the CCHCCHC* fragmentation step giving CCHC* + CHC* on an Co(0001) slab was studied in RPBE//rev-vdW-DF2 (remark: not checked against measurements), where its reaction energy E_rxn, non-interacting separate adsorbates equals 0.33 eV.

The V_Ga–H_i complex in IGZO [P2/m, no. 10] (ordered-cation model, N↑ − N↓ equivalent to 0 μB at q = 0 and 1 μB at q = -1, q = 0 not in its lowest-energy configuration but a metastable one) was studied in HSE06 (remark: one charge is never the lowest (negative U); a lower electronic state was found; one charge would lose its carrier to a band; such values missed their lab check), where its E_rel (q = 0, from the q = -1 geometry) equals 0.68 eV, its Huang–Rhys factor on the q = 0 potential energy surface, starting from the q = -1 structure equals 21, its effective vibrational energy ħΩ of the charge 0 state along the 0/-1 configuration coordinate equals 24 meV, its E_rel (q = -1, from the q = 0 geometry) equals 0.64 eV, its Huang–Rhys factor on the q = -1 potential energy surface, starting from the q = 0 structure equals 20 and its effective vibrational energy ħΩ of the charge -1 state along the 0/-1 configuration coordinate equals 24 meV.

Within HSE06, Sb on Si's site next to a vacancy of Si in diamond cubic Si [Fd-3m] (charge 0, spin 1/2, about Cs symmetry, nucleus: Si with 4 Si at 2.36 Å, 3.83 Å from the atom with the most spin) (remark: the ground state is unsure; the isotropic part lacks core polarization) is found to have a smallest-magnitude principal value of the ²⁹Si hyperfine tensor of -22.2 MHz, a median-magnitude eigenvalue of A(²⁹Si) of -23.2 MHz and a silicon-29 hyperfine interaction along the principal axis of strongest coupling of -37.6 MHz.

the surface reaction Mo(acac)2(ads) + O(ads) → Mo(CH3C(O)CHC(CH2)O)(acac)(ads) + OH(ads) on Mo(321) (acac: acetylacetonate) was studied in r2SCAN+rVV10//rev-vdW-DF2 (remark: this method puts whole depositions too far uphill), where its reaction energy E_rxn, non-interacting separate adsorbates equals -0.09 eV.